Computed values

DFT (LDA) run on CaLi2PH [Cmcm, #63] finished: calculated electronic band gap = 1.03 eV
DFT-HSE06 run on NaLa2TaO6 [P21/c], +1.6% biaxial strain in the (100) plane finished: calculated electronic band gap = 5.58 eV